AlB2-type CrB2 was studied in r2SCAN (remark: doubtful), where its μ_orb of the most magnetic element equals -0.014 μB.